First-principles data

formula & system & functional & remark & result \\
\hline
(2×1)-reconstructed Si(100) surface with each dimer capped by one NH2 and one H and all NH2 on the same side of the row & band of the scissor of NH2 bonded to Si (2 modes per cell) at the reacting site after the step N-H* + SiMe3(NMe2) → N-SiMe3* + HNMe2, cell covering 1.2 square nanometres & rev-vdW-DF2 & the product may have lower forms & harmonic wavenumber (intensity-weighted mean) 1525 cm-1 \\
alpha-quartz SiO2 & complex formed by B at the Si position and Na in an interstitial position, charge +1, C1 symmetry, local vibrational mode: the highest of 4 & HSE06 at r2SCAN's lattice & its lab check passed, but had no case like this & harmonic wavenumber 1427 cm-1 \\